Calculated properties

monoclinic Ag2CO3 (space group #11) was studied in DFT-HSE06, where its calculated widest gap near the Fermi level equals 1.904 eV and its calculated gap between filled and empty levels equals 1.904 eV. When it is measured, the band gap is 2.5 eV (monoclinic).

A Se substitutional on Br (Se_Br) in trigonal Ac2PH2Br (space group #164) (1/4 substitution) was studied in DFT-r2SCAN, where its calculated widest gap near the Fermi level equals 1.963 eV and its calculated gap between filled and empty levels equals 0.000 eV.

orthorhombic Al4CO4 (space group #36) was studied in r2SCAN+D3(BJ)-ATM, where its calculated widest gap near the Fermi level equals 4.363 eV and its calculated gap between filled and empty levels equals 4.363 eV.

Within DFT-PBEsol, a neutral Sc vacancy in Sc3In3Al2N8 (space group P3m1) (32-atom cell) (remark: doubtful) is found to have a calculated widest gap near the Fermi level of 0.391 eV.